When monoclinic Ta₃Hf₂W₃C₈ (P2/m, no. 10) (in the unit cell of Cr₃Hf₂Ta₃C₈) is calculated with GGA-PBEsol, the theoretical VBM–CBM gap is 0.0 eV.
When cubic BiCuCo (F4̄3m, no. 216) is calculated with optPBE-vdW, the theoretical VBM–CBM gap is 0.0 eV.
When rhombohedral HfLa₂SrO₆ (R3̄, no. 148) is calculated with HSE, the theoretical VBM–CBM gap is 5.5 eV.
When Cr3Re4 (I4/mmm) is calculated with vdW-DF-cx, the theoretical VBM–CBM gap is 0.0 eV.
We ran LDA on Sn2TiSe5Te (P3m1) and found that its theoretical VBM–CBM gap is 0.0 eV.
When monoclinic Sn₂FeMn₃F₁₂ (C2, no. 5) is calculated with HSE, the theoretical VBM–CBM gap is 3.4 eV.
We ran vdW-DF-cx on tetragonal Al₄Cr (I4/m, no. 87) (NSP calculation) and found that its theoretical VBM–CBM gap is 0.0 eV.
When 2H-tantalum disulphide (P6₃/mmc, no. 194) is calculated with MN15-L, the theoretical VBM–CBM gap is 0.0 eV.